Calculated properties

We ran r²SCAN+D3(BJ) on Ba4CaTa3O12 (space group Im-3m) and found that its energy of formation is -3.30 eV/atom. When the (100) surface of AlCsH2 (space group #63) (14.8 Å thick layer) is calculated with N12-SX, the computed band gap is 0.68 eV. When B1 indium monoarsenide is calculated with hybrid DFT (HSE06), the density of states within about 0.4 eV of the Fermi level is 0.492 states/eV per atom. When a neutral Cu interstitial in La3CuAl3Si2 (space group P31m) (27-atom cell, from the pure elements) is calculated with DFT (PBEsol), the defect formation energy is 1.61 eV. When a Pb substitutional on Sb in SbAs3Te6 (space group #11) (substituted fraction x = 1/4) is calculated with r²SCAN+D3(BJ), the lattice constant a is 12.10 Å, the lattice constant b is 4.064 Å, the lattice constant c is 13.24 Å, the mean distance from the doped site to its 3 nearest neighbours is 3.119 Å and the change in volume per atom is -0.099 %. When the (110) surface of CuPd2Ta (space group #123) (4.0 Å thick layer) is calculated with DFT (r2SCAN), the surface energy is 2.06 J/m2. When the (110) surface of Al5NiPd4 (space group #123) (4.2 Å thick layer) is calculated with DFT (PBEsol), the computed band gap is 0.00 eV. We ran DFT (r2SCAN) on Zr substituting for Cu in 2H-CuAlO2 (space group P63/mmc) (1 in 8) (remark: doubtful: the moment doesn't fit the electron count, so bands are partly filled on this k-mesh) and found that its net spin moment of the cell is 1.56 μB and its largest spin moment on one atom is 0.341 μB. When the (010) surface of ZnCd2Se3 (space group #44) (18.9 Å thick layer) is calculated with DFT (r2SCAN), the electron affinity is 4.36 eV. We ran hybrid DFT (HSE06) on a Bi substitutional on In in orthorhombic indium(II) sulfide (Bi doping level: 6.25%) and found that its computed widest gap near the Fermi level is 0.632 eV and its computed gap between filled and empty levels is 0.632 eV. Measurements on undoped InS (orthorhombic, Pnnm) find a band gap of 2.07 eV (4.2 K). We ran DFT (PBEsol) on a neutral Ca vacancy defect in Zn2CaSrSi2 (space group #164) (24-atom host supercell, chemical potentials taken from the elemental phases) and found that its defect formation energy is 3.43 eV. We ran hybrid DFT (HSE06) on Li6AgPdGa4Al6 (space group P-62m) and found that its elastic constant C33 is 105.5 GPa, its elastic constant C44 is 17.09 GPa, its highest zone-centre vibration of the computed cell is 372.4 cm⁻¹, its energy of mixing from Li3PdGa2Al3 and Li3AgGa2Al3 in the P-62m structure is 0.675 meV/atom, its Poisson's ratio (Hill average) is 0.276 and its longitudinal speed of sound in a polycrystal is 5.210 km/s. When neutral antisite Nb on the Ti sublattice (site 1 of 4) in NbTi4HfN6 (space group #99) (supercell of 48 atoms) is calculated with DFT (r2SCAN), the mean outward shift of the defect site's first shell of neighbours is 0.047 Å and the largest shift of a host atom is 0.111 Å. When Ti2WB2 (space group P4/mbm) is calculated with PET-OMat-S (machine-learned potential), the elastic constant C44 is 179.4 GPa, the Poisson's ratio (Hill average) is 0.218, the longitudinal speed of sound in a polycrystal is 7.185 km/s, the transverse speed of sound in a polycrystal is 4.312 km/s and the elastic Debye temperature is 627.3 K. When Sn2S3Se (space group #2) is calculated with PBEsol+D3(BJ) (remark: doubtful: differences from other cells or methods may come from unequal k-meshes, smearings or other settings), the hole mass (harmonic mean over directions) is 0.650 m_e. When a two-dimensional (2D) nanosheet of SbSeO (space group #5) (1 ML) is calculated with rVV10, the electron affinity is 3.79 eV.